Q: What does HISS give for substitutional Cl at the O site in amorphous InGaZnO$_{4}$ quenched at 3 K/ps (O site with Zn–O bonds of 2.02 and 2.10 Å and In–O bonds of 2.07 and 2.12 Å before substitution) (remark: a learned potential made the glass; not checked against measurements; one site in one model; the ion has left its site, so it's more like an interstitial near a neutral vacancy; includes a lasting rearrangement of the glass)?
A: The (+/-) charge transition level below the CBM is -0.56 eV.